Calculated properties

orthorhombic SrLaPd6Au4 (space group Immm)
functional: OFR2
ΔH_mix relative to SrPd3Au2 (P6/mmm) and LaPd3Au2 (P6/mmm): -6.059 meV atom⁻¹